Simulation summary

Q: What does r2SCAN on HSE06 geometries give for a Zn_Si-C_Si pair in Si (charge 0, spin 1, about C3v symmetry, nucleus: Si with 4 Si at 2.35 to 2.37 Å, 2.35 Å from the atom with the most spin, mean of 6 alike)?
A: The N↑ − N↓ in the atom's Voronoi cell is 0.040 electrons.